DFT results

We ran DD-RSH-CAM on Gd on Ga's site in zinc-blende GaAs (F-43m) (remark: this charge state isn't settled) and found that its d$_{min}$(Gd–As), q = +2 is 2.79 angstrom, its Gd off-site displacement, q = +2 is 1.09 angstrom, its d$_{min}$(Gd–As), q = 0 is 2.67 angstrom and its Gd off-site displacement, q = 0 is 1.18 angstrom.